1. Sr:HfO₂ in the antipolar Pbca phase, 6.25 cation% Sr, with compensating V_O on 3.12% of O sites, coherent with the (111) plane of the polar phase at +2% biaxial strain, in its own most stable orientation, one SQS supercell (Hf₃₀Sr₂O₆₂): r2SCAN+rVV10 mean Bader charge on Sr atoms 1.61 e, mean Bader charge on Hf atoms 2.72 e, mean Bader charge on O atoms -1.37 e